formula & case & functional & remark & result \\
\hline
Si3N4/GaN (polar faces) & mean line of the regular Ga atoms inside the GaN in a stack & PBEsol ΔSCF on HSE06 geometries & one small model of the interface & EB(Ga 2p, solid, from GaN VBM) − EB(Ga 2p, GaCl3 gas, from E_vac) -10.24 eV \\
Si3N4/Al0.25Ga0.75N (polar faces) & mean line of the regular Ga atoms inside the Al0.25Ga0.75N in a stack & HSE06 ΔSCF & one small model of the interface & EB(Ga 2p, solid, from Al0.25Ga0.75N VBM) − EB(Ga 2p, GaCl3 gas, from E_vac) -11.27 eV \\